compound  case  method  remark  log10 of the high-pressure-limit rate constant (cm³ molecule⁻¹ s⁻¹) at 100 °C  log10 of the high-pressure-limit rate constant (cm³ molecule⁻¹ s⁻¹) at 200 °C  log10 of the high-pressure-limit rate constant (cm³ molecule⁻¹ s⁻¹) at 300 °C  log10 of the high-pressure-limit rate constant (cm³ molecule⁻¹ s⁻¹) at 400 °C
the gas-phase protolysis WCl5 + (CH3)2NNH2 → W(CH3N(CH3)NH)Cl4 + HCl  -  transition-state theory with Eckart tunneling on PW6B95-D3(BJ)//ωB97X-D3(BJ)  the same calculation in ωB97M-V missed its lab check on rates; overstated, as the saddle lies below the reactants; strong spin-orbit coupling is left out  -11.7  -12.5  -12.9  -13.2
gas-phase reaction H2O + Si(OCH3)(OSiH3)3 → CH3OH + Si(OH)(OSiH3)3  second reactant: a molecular model of a methoxy group; surface modeled: silica  transition-state theory with Eckart tunneling on r2SCAN-D4//ωB97X-D3(BJ)  not checked against measurements  -26.4  -24.0  -22.4  -21.2
addition reaction MoO₂Cl₂ + HCl → MoO(OH)Cl₃ in the gas phase  -  transition-state theory with Eckart tunneling on ωB97M-V//ωB97X-D3(BJ)  not checked against measurements; part of the path wasn't followed, so the barrier may be higher; may be far slower at low pressure  -22.8  -20.8  -19.5  -18.5
gas-phase reaction RuO4 + Si(OH)(OSiH3)3 → RuO3(OSi(OSiH3)3)(OH)  second reactant: a molecular model of a lone silanol; surface modeled: silica  transition-state theory with Eckart tunneling on PW6B95-D3(BJ)//ωB97X-D3(BJ)  not checked against measurements  -31.0  -27.7  -25.6  -24.0
vapor-phase conversion of MoOCl₄ and Zn(C₂H₅)₂ into MoO(C₂H₅)Cl₃ and Zn(C₂H₅)Cl by exchange of ligands  -  transition-state theory with Eckart tunneling on ωB97M-V//ωB97X-D3(BJ) (ωB97X-V for some structures)  not checked against measurements; overstated, as the saddle lies below the reactants  -13.2  -13.7  -13.9  -14.1
gas-phase insertion reaction of SiH₂ with RhH(CO)₄ giving Rh(SiH₃)(CO)₄  -  transition-state theory with Eckart tunneling on r2SCAN-D4//ωB97X-D3(BJ)  the same calculation in ωB97M-V missed its lab check on rates; a lower saddle may exist; overstated, as the saddle lies below the reactants; may be far slower at low pressure  -9.4  -9.3  -9.3  -9.4
gas-phase reaction Al(CH3CH(CH3)O)(CH3)2 + Si(NH2)4 → Al(CH3)2(NH2) + Si(NH2)3(OCH(CH3)2)  second reactant: a molecular model of an amino group; surface modeled: silicon nitride  transition-state theory with Eckart tunneling on PW6B95-D3(BJ)//ωB97X-D3(BJ)  not checked against measurements; the pair has a much lower bound form, so the molecule may stay on the site instead; overstated, as the saddle lies below the reactants  -9.7  -10.8  -11.8  -12.5
the gas-phase insertion GeH4 + SiCl2 → GeH3SiHCl2  -  transition-state theory with Eckart tunneling on PW6B95-D3(BJ)//ωB97X-D3(BJ)  the same calculation in ωB97M-V missed its lab check on rates; may be far slower at low pressure  -23.9  -21.6  -20.0  -18.9
vapor-phase conversion of MoF₆ and SiH₂Cl₂ into MoClF₅ and SiH₂ClF by exchange of ligands  -  transition-state theory with Eckart tunneling on r2SCAN-D4//ωB97X-D3(BJ)  not checked against measurements  -29.1  -26.1  -24.1  -22.6
vapor-phase conversion of CrO₂Cl₂ and AlH₃ into CrH(O)₂Cl and AlH₂Cl by exchange of ligands  -  transition-state theory with Eckart tunneling on PW6B95-D3(BJ)//ωB97X-D3(BJ)  not checked against measurements; overstated, as the saddle lies below the reactants; the pair may be trapped as a complex  -10.7  -11.2  -11.4  -11.6
the gas-phase reaction Si(CH3)3(NHSi(CH3)3) + C6H5OH → Si(CH3)3(OC6H5) + Si(CH3)3(NH2)  second reactant: a molecular model of a phenolic hydroxyl; surface modeled: an oxidised carbon mask, or a resist  transition-state theory with Eckart tunneling on PBE0-D3(BJ)//ωB97X-D3(BJ)  not checked against measurements; part of the path wasn't followed, so the barrier may be higher  -27.2  -25.0  -23.5  -22.5
gas-phase reaction Hf(CH3)2Cp2 + SiH(OSiH3)3 → Hf(Si(OSiH3)3)(CH3)2Cp + CpH  second reactant: a molecular model of a hydride; surface modeled: silica  transition-state theory with Eckart tunneling on PW6B95-D3(BJ)//ωB97X-D3(BJ)  not checked against measurements  -47.5  -41.2  -37.1  -34.2